Task: estimate the r2SCAN ΔSCF on r2SCAN+rVV10 geometries result for a surface Mg atom (bonded to 5 O; 2.2 Å below the adsorbate-free surface's top heavy atom) beside intact adsorbed TiCl4 on bare MgO(100) (coverage 0.71 per nm²) (remark: its lab check passed, but had no case like this; a bond of the surface opens).
Answer: magnesium 2p3/2 core-electron binding energy shift (ΔCEBE) from the same level in the substrate 0.48 eV, initial-state term of ΔE_B(Mg 2p3/2) relative to the substrate line 0.50 eV and final-state (screening) contribution to the Mg 2p3/2 binding energy shift from the substrate line -0.02 eV